Calculated properties

Task: estimate the harmonic transition-state theory on r2SCAN+rVV10//rev-vdW-DF2 result for the reaction CH2CHCH* + O* → CHCHCH* + OH* on Rh(100) (remark: the same calculation in rev-vdW-DF2 missed its lab check on barriers; a lower path, on which other bonds change too, may exist).
Answer: log10 of the forward rate constant in s⁻¹ (200 °C, per site at unit coverages) -0.7, log10 of the forward rate constant in s⁻¹ (300 °C, per site at unit coverages) 1.7, log10 of the forward rate constant in s⁻¹ (400 °C, per site at unit coverages) 3.4 and log10 of the backward rate constant in s⁻¹ (300 °C, per site at unit coverages) -0.1